Calculated properties

r2SCAN on HSE06 geometries gives the S-Zr pair (S_O–Zr_Hf) in baddeleyite-type hafnia (charge -1, spin 1/2, on the O site with 3 Hf at a mean 2.08 Å, about C1 symmetry, nucleus: Hf with 6 O at 2.04 to 2.34 Å and 1 S at 2.37 Å, 4.47 Å from the atom with the most spin) a spin density integrated over the atom's Voronoi cell of 0.004 electrons.